porous organosilicate glass (SiCOH) with a CH3:Si ratio of 2:3 (Si₂₇C₁₈O₄₅H₅₄ model), reaction Si-CH3 + CH3OH → Si-OCH3 + CH4 of one molecule with one Si-CH3 bond, at one 1.85 Å bond picked for a low product, with the attacked Si bonded to 3 O and 1 C, and the leaving C to 3 H and 1 Si at angles of 111°, 111° and 112° to the bond, in the product | r2SCAN+rVV10 (remark: the glass is a bond-switching model) | Si–O distance (attacked atom to the molecule's O): 1.62 Å